DFT results

Formula; Space group; Method; Remark; Result
AsInZr₂; No. 160; HSE; without LO-TO splitting; highest phonon wavenumber at q = 0 (without LO–TO splitting) 279 1/cm
C₃Nb₂W₂; No. 160; GGA-PBEsol; -; near-Fermi-level density of states (DOS, window half-width ≈ 0.2 eV) 0.429 states/eV per atom
CuNbPdRu; No. 47; PBEsol+DMFT; -; "largest long-lived d-shell local moment in the paramagnetic state 0.089 μB; maximum instantaneous local moment of a d shell 1.721 μB; effective mass enhancement 1.097"
RuPdNi2; P4/mmm; HISS; doubtful: a missing or small moment may come from starting with too little spin, or none; "elastic stiffness c13 209.5 GPa; elastic stiffness c33 278.7 GPa; elastic stiffness c44 153.9 GPa"
PtNi2Al3; P4/mmm; r²SCAN; without LO-TO splitting; highest phonon wavenumber at q = 0 (without LO–TO splitting) 368 1/cm
AlCa₂O₆Ta; No. 225; r²SCAN; -; CBM effective mass 0.79 m0
Au₂HfSr; No. 123; DFT-LDA; doubtful; average Fermi velocity 3.910 10⁵ m/s
InLu₂OZr; No. 123; MACE-MPA-0 (machine-learned potential); -; "elastic stiffness c44 56.30 GPa; Poisson's ratio (Voigt–Reuss–Hill average) 0.277; longitudinal sound velocity v_l (polycrystalline) 4.156 km/s; polycrystalline transverse sound velocity 2.307 km/s; Debye characteristic temperature from elastic data 281.5 K"